DFT results

- ZnCl_ads → Zn_ads + Cl_ads on the (110) surface of molybdenum: rev-vdW-DF2 (remark: this method missed its lab check) activation barrier from the adsorbed reactant 0.07 eV
- α-quartz silicon(IV) oxide in P3$_{2}$21, defect pair of substitutional Sn on the Si site and substitutional B on the Si site, charge 0, spin 1/2, about C1 symmetry, nucleus: B with 4 O at 1.40 to 1.50 Å, part of the defect, 1.5 Å from the atom with the most spin: PBEsol on HSE06 geometries isotropic ¹¹B hyperfine coupling a -14.6 MHz, axial ¹¹B hyperfine coupling b (A∥ = a + 2b) -2.33 MHz, quadrupole coupling eQVzz/h of ¹¹B 1.04 MHz, net spin on the atom (in its Voronoi cell) -0.011 electrons
- homolytic cleavage of the Ir–F bond in gaseous IrF: PBE0-D3(BJ)//ωB97X-D3(BJ) (remark: not checked against measurements; includes a large, rough spin-orbit shift) bond dissociation energy at 0 K 3.94 eV
- a 5-layer stack of WS2 in AbA BcB CbC AcA CbC stacking, sites lettered from the bottom, anions in capitals: optB86b-vdW (remark: not checked against measurements) valence band maximum relative to the vacuum above -5.349 eV, conduction band minimum relative to the vacuum above -4.241 eV
- Ge (Fd-3m) with Te on 3.12% of the Ge sites (1.4×10²¹ cm⁻³), periodic array of neutral dopants, at the undoped r2SCAN lattice, no spin-orbit coupling, conduction band edge taken at L: LAK on r2SCAN geometries (remark: not checked against measurements) Fermi level above the conduction band edge (undoped host with as many electrons in rigid bands) 0.629 eV, density of states at the Fermi level (undoped host with as many electrons in rigid bands) 1.2e+22 per eV per cm³
- gas-phase dissociative ionization e⁻ + Ru(acac) → Ru⁺ + acac + 2 e⁻, acac: acetylacetonato: PBE0-D3(BJ)//ωB97X-D3(BJ) (remark: not checked against measurements; a ground state's spin is unsure; an atom's spin-orbit lowering may be too small) thermochemical threshold energy at 0 K 10.52 eV
- HNMe2 adsorbed on fluorinated β-Ga2O3(010), with 2.9 terminal F and 8.7 bridging F per nm², non-dissociative adsorption, θ = 0.73 nm⁻²: rev-vdW-DF2//r2SCAN+rVV10 (remark: not checked against measurements; the surface is metastable, as it has a lower form) adsorption energy (negative if bound) -2.09 eV
- (Pb, Ta) co-doped rutile TiO$_{2}$ with 1 Pb and 2 Ta on Ti sites in 8 formula units, minimum-energy configuration among those examined, no residual stress, sp. gr. Cm, rutile parent-cell axes (a ≤ b): r2SCAN+rVV10 (remark: not checked against measurements; undoped rutile TiO2 comes out much too soft; includes local shifts around the defects) mean polar displacement of Ti along a 0.119 Å, mean polar displacement of Ti along b 0.119 Å, mean polar displacement of Ti along c 0.052 Å
- unimolecular gas-phase decomposition of TaF$_{4}$(NH$_{2}$) to TaF$_{4}$ + NH$_{2}$: B2GP-PLYP-D3(BJ)//ωB97X-D3(BJ) (remark: not checked against measurements) bond dissociation energy at 0 K 4.27 eV
- amorphous InGaZnO$_{4}$ with a low mass density of 5.53 g cm⁻³, O atom (bonded to 1 In and 2 Ga; 2.83 Å from the defect) at an O vacancy holding one H (charge +1; as H on metal; the missing O was bonded to 1 Ga and 2 Zn; nearest metals Ga at 1.7 Å, Zn at 2.0 Å, Ga at 3.0 Å, Zn at 3.1 Å and Ga at 3.7 Å): LAK on r2SCAN geometries (remark: such values missed their lab check; a learned potential made the glass) quadrupole coupling C_Q of ¹⁷O 5.63 MHz
- gas-phase reaction Ir(acac)(CO)2 → Ir(CO)2 + acac, acac: acetylacetonate: a collision-limit estimate on CCSD(T)//PBE0-D3(BJ) with Lindemann falloff (remark: not checked against measurements; spin-orbit coupling is treated only roughly) log10 of an upper bound on the rate constant in s⁻¹ (300 °C, in 100 Pa of N2) -19.4
- gas-phase reaction MoH2Cp2 + Si(NH2)3 → MoHCp2 + SiH(NH2)3, second reactant: a molecular model of a K centre, which is a threefold Si with an unpaired electron; surface modeled: silicon nitride: transition-state theory with Eckart tunneling on ωB97M-V//ωB97X-D3(BJ) (remark: not checked against measurements; overstated, as the saddle lies below the reactants) log10 of the rate constant in cm³ molecule⁻¹ s⁻¹ (100 °C, high-pressure limit) -9.5, log10 of the rate constant in cm³ molecule⁻¹ s⁻¹ (200 °C, high-pressure limit) -9.6, log10 of the rate constant in cm³ molecule⁻¹ s⁻¹ (300 °C, high-pressure limit) -10.0, log10 of the rate constant in cm³ molecule⁻¹ s⁻¹ (400 °C, high-pressure limit) -10.7
- amorphous indium gallium zinc oxide with an atomic ratio of In:Ga:Zn = 1:4:1, O atom (bonded to 2 Ga and 1 Zn; to 3 Ga without the defect; 2.55 Å from the defect) at an O vacancy (charge +2; the missing O was bonded to 1 In and 2 Ga; nearest metals Ga at 1.7 Å, Ga at 2.1 Å, In at 2.8 Å, Zn at 3.0 Å and Ga at 3.4 Å): DFT (r2SCAN) (remark: such values missed their lab check; a learned potential made the glass) quadrupole coupling C_Q of ¹⁷O 4.40 MHz, field-gradient asymmetry η 0.46
- amorphous In-Ga-Zn oxide (In:Ga:Zn = 4:2:3), Ga atom (bonded to 4 O; 3.48 Å from the defect) at an O vacancy holding two H (charge 0; as two H on metals; the missing O was bonded to 3 In; nearest metals In at 2.0 Å, In at 2.2 Å, In at 2.3 Å, Ga at 3.0 Å and Zn at 3.1 Å): LAK on r2SCAN geometries (remark: such values missed their lab check; a learned potential made the glass) quadrupole coupling C_Q of ⁷¹Ga 19.8 MHz
- free pair of neutral krypton and strontium atoms, lowest state identified, spin-unrestricted SCF: scalar-relativistic r2SCAN expectation value of S² (2.2 Å apart) 0.00, expectation value of S² (2.4 Å apart) 0.00, expectation value of S² (2.6 Å apart) 0.00, expectation value of S² (2.8 Å apart) 0.00, expectation value of S² (3 Å apart) 0.00, expectation value of S² (3.25 Å apart) 0.00
- Y dopant on the Hf site at the 180° (010) domain wall in orthorhombic Pca2_1 Hf$_{0.5}$Zr$_{0.5}$O$_{2}$, Pbca-like wall with tetragonal mode reversed and polar layers in registry, layered cation order along c, q = -1, defect at (0, 0, 0) in the nonpolar parent cell, one defect per 53 Å² of wall: r2SCAN on r2SCAN+rVV10 geometries (remark: not checked against measurements; uncorrected for its images' field, which can attract the wall) binding energy to the wall (positive if they attract) 0.044 eV, size of its energy difference between the two domains 0.000 eV
- H loss from adsorbed CH$_{4}$ to give CH$_{3}$* and H* on Al/Ni-terminated NiAl(110) with 12.8 atoms/nm² of predeposited Al, slab area 0.94 × 10⁻¹⁴ cm² per cell: RPBE//rev-vdW-DF2 (remark: the surface itself rearranges) reverse activation barrier from the separately adsorbed products 1.46 eV
- the reaction SiClF* → SiCl* + F* on Si/Ti-terminated C54-TiSi2(131) (axes a < b < c): optB88-vdW//rev-vdW-DF2 (remark: the same calculation in rev-vdW-DF2 missed its lab check) activation barrier from the adsorbed reactant 0.16 eV
- Sc-doped m-HfO$_{2}$ (P21/c), 6.25 cat% Sc, with 1.56% compensating O vacancies, +2% biaxial strain relative to the polar phase's (111) plane, lowest-energy orientation for this phase, one Hf$_{30}$Sc$_{2}$O$_{63}$ SQS cell: DFT (r2SCAN) (remark: not checked against measurements) shortest edge of the pseudocubic cell 4.952 Å, middle edge of the pseudocubic cell 5.119 Å, longest edge of the pseudocubic cell 5.301 Å
- AlN(0001), with three F for every four top Al atoms, reaction Al* + F* + HCl(g) → AlCl* + HF(g) at a top Al atom (originally bonded to 3 N and 3 F), periodic surface cell, 1.33 nm² in area: RPBE//r2SCAN+rVV10 (remark: not checked against measurements; the polar slab has an unscreened field) reaction energy of the ligand's uptake 0.12 eV
- dissociative electron capture by gaseous HfCl$_{2}$I to give HfClI + Cl⁻: r2SCAN-D4//ωB97X-D3(BJ) (remark: not checked against measurements) thermochemical threshold energy at 0 K 1.85 eV
- antipolar orthorhombic (Pbca) Hf0.75Zr0.25O2, stress-free, one quasi-random Hf24Zr8O64 cell: r2SCAN+rVV10 volume per cation site 33.06 Å³
- Si(100)-(2×1), with one NH2 and one H on each dimer, and every NH2 on the same side of the row, surface Si atom (bonded to 3 Si, and to C of the adsorbate; 1.7 Å below the adsorbate-free surface's top heavy atom) beside reacted CO (turned into CH2NO (with NH2 from the slab, on Si)), coverage 0.85 per nm²: PBEsol ΔSCF on r2SCAN+rVV10 geometries (remark: other products may be lower) core-level Si 2p3/2 binding energy (from the vacuum level of the adsorbate-free surface, calibrated to one measured line) 103.67 eV, core-level Si 2p3/2 binding-energy shift (relative to the substrate's own line) 0.28 eV
- LaPd2Ge2 in I4/mmm, r2SCAN structure: PBEsol + Boltzmann transport with a constant relaxation time (remark: the same calculation in r2SCAN missed its lab check on Hall coefficients for a constant mean free path) ordinary weak-field Hall coefficient at 295 K (negative if electron-like) (field along a) 1.96 ×10⁻¹⁰ m³/C, ordinary weak-field Hall coefficient at 295 K (negative if electron-like) (field along c) -2.22 ×10⁻¹⁰ m³/C, ordinary weak-field Hall coefficient at 295 K (negative if electron-like) (averaged over directions) 0.570 ×10⁻¹⁰ m³/C